Calculated properties

compound & space group & system & method & remark & result \\
\hline
TiCoGe & P-62m & - & PBEsol & - & calculated band gap 0.00 eV \\
Ca$_{3}$MgZn$_{2}$N$_{2}$As$_{2}$ & Pm & - & r2SCAN+D4 & doubtful: it includes the strain energy of another functional's geometry & ΔH$_{f}$ -0.92 eV/atom \\
AgAuSn & F-43m & - & HSE06 & - & electronic DOS in a window of about ±0.2 eV centered on the Fermi energy 0.323 states/eV per atom; average Fermi velocity 12.91 10⁵ m/s \\
Al3BP3Sb & Amm2 & - & LAK & - & ΔH$_{f}$ -0.40 eV/atom \\
Au$_{4}$AgIn & Cmmm & - & SG4 & - & electronic DOS in a window of about ±0.2 eV centered on the Fermi energy 0.281 states/eV per atom \\
AgBi$_{3}$O$_{6}$ & P2/m & - & r2SCAN & - & average distance from the Ag site to its 4 nearest neighbors 2.004 Å \\
PbSiGe$_{2}$ & Pmm2 & - & LDA & - & calculated band gap 0.00 eV \\
Sc$_{4}$FeAl$_{3}$ & P4/mmm & - & OFR2 & - & electronic DOS in a window of about ±0.2 eV centered on the Fermi energy 0.341 states/eV per atom \\
Tl2MnF5 & P4/mmm & - & PBEsol & - & ΔH$_{f}$ -2.09 eV/atom \\
CuNb$_{2}$Sb$_{3}$ & P-4m2 & - & HSE12+SOC & - & electronic DOS in a window of about ±0.2 eV centered on the Fermi energy 0.389 states/eV per atom \\
In$_{4}$Ga$_{3}$AlAs$_{8}$ & P-4m2 & on the lattice of In4Ga3AlSb8 & r2SCAN & doubtful & extinction coefficient at 589 nm 1.906; index of refraction at 193 nm 0.876 \\
MgTi$_{2}$Pt$_{9}$ & P4/mmm & - & EAM (force field) & without LO-TO splitting & ω$_{max}$(Γ) 364 cm-1 \\
TiCo$_{6}$Si$_{5}$ & Cmmm & at 3 GPa & PBEsol & - & electronic DOS in a window of about ±0.4 eV centered on the Fermi energy 0.754 states/eV per atom; largest on-site spin moment 0.000 μB \\
CuScSeTe & R3m & - & PBEsol & - & Voigt–Reuss–Hill shear modulus 5.36 GPa; Young's modulus (Voigt–Reuss–Hill average) 15.59 GPa; elastic constant C$_{11}$ 83.67 GPa; elastic constant C$_{12}$ 57.39 GPa; elastic constant C$_{13}$ 46.45 GPa; elastic constant C$_{33}$ 59.37 GPa \\
BaSbO$_{3}$ & C2/m & +1.5% uniaxial strain along [001] & HSE06 & - & cell volume per atom 15.2 Å^3/atom \\
CdY$_{2}$GaO & P4/mmm & - & WC & - & electronic DOS in a window of about ±0.2 eV centered on the Fermi energy 0.470 states/eV per atom \\
TiMnIrRu & P42/mmc & - & MS1 & - & electronic DOS in a window of about ±0.2 eV centered on the Fermi energy 0.381 states/eV per atom; spin polarization P close to the Fermi level 68.25 %; largest on-site spin moment 3.617 μB \\
NbRu$_{7}$ & Fm-3m & - & SOGGA & - & cell volume per atom 13.7 Å^3/atom \\
MnIr4CuGa2 & P4/mmm & - & r2SCAN & - & cell volume per atom 13.6 Å^3/atom \\
TlAgMnSnCl6 & R3 & - & LDA & - & cell volume per atom 24.3 Å^3/atom \\
Th3P4-type La$_{3}$Te$_{4}$ & - & -2% uniaxial strain along [110] & HSE06 & - & electronic DOS in a window of about ±0.4 eV centered on the Fermi energy 0.616 states/eV per atom \\
SnPt3S8 & P-3m1 & - & rev-vdW-DF2 & - & cell volume per atom 19.4 Å^3/atom \\
VN & I4/mmm & - & rMS-RPBEl & - & electronic DOS in a window of about ±0.4 eV centered on the Fermi energy 0.827 states/eV per atom \\
GaNbO$_{4}$ & P1 & - & HSE06 & - & calculated lowest direct band-gap energy E$_{dir}$ 4.149 eV \\